Simulation summary

Formula; Symmetry; System; Method; Result
PdPtS2; I4122, tetragonal; -; WC; frequency of the highest optical mode at Γ in the computed cell 448.6 cm^-1
SrTa2S5O; Cm, monoclinic; -; PBEsol; frequency of the highest optical mode at Γ in the computed cell 553.4 cm^-1
Ra2Mg4Se5S; C2, monoclinic; -; HSE06; "frequency of the highest optical mode at Γ in the computed cell 297.0 cm^-1; ΔE_mix vs. Immm RaMg2S3 and Immm RaMg2Se3 1.812 meV atom⁻¹"
ordered Hf0.5Ti0.5O2; I41/amd, tetragonal; -; PBEsol; frequency of the highest optical mode at Γ in the computed cell 915.6 cm^-1
Hg4STeSe2; Cm, monoclinic; -; PET-OMat-S+D3(BJ) (machine-learned potential); "frequency of the highest optical mode at Γ in the computed cell 249.6 cm^-1; ΔE_mix vs. Cm Hg4SSe3 and Cm Hg4STe3 5.066 meV atom⁻¹"
Nb2Co2GaBi; I-42d, tetragonal; -; HSE06; frequency of the highest optical mode at Γ in the computed cell 291.8 cm^-1
Zn2CdHgSe4; I-42m, tetragonal; -; rev-vdW-DF2; frequency of the highest optical mode at Γ in the computed cell 199.3 cm^-1
Sr3P2; C2/m; -; r2SCAN; frequency of the highest optical mode at Γ in the computed cell 289.7 cm^-1
tetragonal WO3; P4/ncc, tetragonal; +2% biaxial strain in the (001) plane; HSE06; "frequency of the highest optical mode at Γ in the computed cell 1087 cm^-1; strain energy Es 9.928 meV atom⁻¹; average in-plane normal stress (+ tensile, − compressive) 7.329 GPa"
Zn3CdS4; P63mc; -; r2SCAN; "frequency of the highest optical mode at Γ in the computed cell 332.4 cm^-1; ΔE_mix vs. P63mc CdS and P63mc ZnS 10.94 meV atom⁻¹"
zinc-blende ZnSe; F-43m; -; r2SCAN; frequency of the highest optical mode at Γ in the computed cell 210.0 cm^-1
ScNbO4; P21/c, monoclinic; -; HSE06; frequency of the highest optical mode at Γ in the computed cell 852.5 cm^-1
ZrSnO4; Cmmm, orthorhombic; 1 + 1 superlattice; r2SCAN; frequency of the highest optical mode at Γ in the computed cell 764.9 cm^-1
K2OsO2Br4; I4/mmm, tetragonal; -; PBEsol; frequency of the highest optical mode at Γ in the computed cell 921.7 cm^-1
Te2O2SeS; Pm, monoclinic; -; HSE06+D3(BJ); frequency of the highest optical mode at Γ in the computed cell 648.2 cm^-1
Ga3AlSb4; Pm; -; PBEsol; frequency of the highest optical mode at Γ in the computed cell 313.6 cm^-1